DFT results

With r²SCAN+rVV10, we obtain for AlMe3 adsorbed on fluorinated bixbyite Y2O3(111), with 9.3 F per nm² (not dissociated, surface concentration 0.52E14 cm-2) (remark: one of several forms of this termination) a shortest adsorbate–surface C–Y distance of 2.80 Å, a shortest adsorbate–surface Al–O distance of 1.82 Å and a largest change in Al–C bond distance upon adsorption of 0.081 Å.